Within PBE, cobalt disulfide (CoS2) [Pa-3, No. 205] (pressure: 1.5 GPa) is found to have a magnetic moment per atom of 0.29 μB per atom. Measurements on CoS2 (Pa-3) at ambient pressure find a saturation moment per atom of 0.28 μB (bulk, printed per Co atom).